Computed values

| Compound | Space group | Functional | Lowest optical phonon at the zone centre (negative if imaginary) [cm⁻¹] |
|---|---|---|---|
| Pb3SeTe2 | No. 164 | PET-OMat-S (machine-learned potential) | 13.55 |